harmonic transition-state theory on optB88-vdW//rev-vdW-DF2 predicts that the surface reaction N(CH3)2(ads) + HCOOH(ads) → HN(CH3)2(ads) + HCOO(ads) on Mo(110) (remark: the same calculation in rev-vdW-DF2 missed its lab check on barriers) has a lg(kf/s⁻¹) at 200 °C, site-normalised, unit coverages of 5.5, a lg(kf/s⁻¹) at 300 °C, site-normalised, unit coverages of 6.9, a lg(kf/s⁻¹) at 400 °C, site-normalised, unit coverages of 7.8 and a log10 of the reverse rate constant in s⁻¹ at 300 °C, per site at unit coverages of 3.7. harmonic transition-state theory on optB88-vdW//rev-vdW-DF2 gives *RuO3 → *RuO2 + *O over Ru(10-15) (remark: the same calculation in rev-vdW-DF2 missed its lab check on barriers; the barrier may be too low, as DFT didn't follow the whole path) a base-10 logarithm of the forward reaction rate constant in s⁻¹ at 200 °C of 11.3, a base-10 logarithm of the forward reaction rate constant in s⁻¹ at 300 °C of 11.6, a base-10 logarithm of the forward reaction rate constant in s⁻¹ at 400 °C of 11.8, a log10 of the reverse rate constant in s⁻¹ at 300 °C, per site at unit coverages of 3.2 and a log10 of the fraction of gas-phase collisions with the surface that lead to reaction at 300 °C of 0.0.